Computed values

a bilayer of α-In2Se3-type Ga2Se3 (fourfold side down) sliding from AbBcA BcCaB to AbBcA CaAbC stacking, sites lettered from the bottom, anions in capitals; optB86b-vdW (remark: not checked against measurements; rough, as the gap is nearly or fully closed; sensitive to the choice of valence shells; a change to the β form may be easier than sliding); sliding barrier (out of AbBcA BcCaB stacking) 22.04 meV per unit cell; sliding barrier per area (out of AbBcA BcCaB stacking) 1.762 meV/Å²; sliding barrier (out of AbBcA CaAbC stacking) 12.64 meV per unit cell
bilayer α-In2Se3 (tetrahedral sides facing each other) sliding from AcBbA BcCaB to AcBbA CaAbC stacking, biaxially strained by +1%, stacking written from the bottom layer up, anion sites capitalized; r²SCAN+rVV10 (remark: not checked against measurements; a layer's own planes slip at some shifts, so it may keep its form only by symmetry; a change to the β form may be easier than sliding); sliding barrier ΔE 21.46 meV per unit cell; sliding energy barrier per unit area 1.497 meV Å⁻²
R-stacked bilayer WSe2 sliding from the AbA BcB to the AbA CaC configuration, out-of-plane pressure of 4 GPa, stacking labeled bottom to top, anions in uppercase; optB86b-vdW (remark: not checked against measurements; sensitive to the choice of valence shells); sliding barrier ΔE 41.14 meV per unit cell; sliding energy barrier per unit area 4.371 meV Å⁻²; theoretical shear strength for interlayer slip 1154 MPa
a parallel bilayer of WS2 sliding from AbA BcB to AbA CaC stacking, under a vertical pressure of 4 GPa, sites lettered from the bottom, anions in capitals; optB86b-vdW (remark: not checked against measurements; sensitive to the choice of valence shells); sliding barrier ΔE 37.15 meV per unit cell; sliding energy barrier per unit area 4.273 meV Å⁻²; theoretical shear strength for interlayer slip 1173 MPa
parallel-oriented vdW heterobilayer of HfSe2 on GaSe whose stacking order changes from AbbA BcA to AbbA CaB by in-plane translation, site letters run upward, cations lowercase and anions uppercase, layers constrained to equal in-plane lattice constants; r²SCAN+rVV10 (remark: not checked against measurements); sliding barrier (out of AbbA BcA stacking) 19.89 meV per unit cell; sliding barrier per area (out of AbbA BcA stacking) 1.633 meV/Å²; sliding barrier (out of AbbA CaB stacking) 7.76 meV per unit cell